Computed values

DFT-r2SCAN predicts that CsLaPd4Si4(001) surface (P4/mmm, no. 123) has a specific surface energy of 0.32 J/m².

DFT-r2SCAN predicts that CoPt4Ga2 (Ibam, no. 72) has an enthalpy of formation of -0.40 eV/atom.

DFT-r2SCAN gives MgZnBe2Te4 (I-4) a V/N of 26.6 Å³/atom.

DFT-r2SCAN gives Sc2RuAl3(11-20) surface (P6_3/mmc, no. 194) a specific surface energy of 1.64 J/m².